Calculated properties

According to PBE+D3(BJ), a two-dimensional (2D) nanosheet of AsSbSe₂Te (2L, θ = 180°, Se atop Se) (remark: doubtful) has a valence band maximum below the vacuum level of 5.31 eV.
According to RPBE+D3, a two-dimensional (2D) nanosheet of Bi₂Te₃ has a valence band maximum below the vacuum level of 4.55 eV.
At the DFT-LDA level, a two-dimensional (2D) nanosheet of BiSbSeTe₂ (bilayer, 0° twist, Te atop Sb) shows a valence band maximum below the vacuum level of 5.19 eV.
According to HSE06 hybrid DFT, a two-dimensional (2D) nanosheet of SSeW (2L, θ = 180°, S atop W) (remark: doubtful) has a valence band maximum below the vacuum level of 4.73 eV.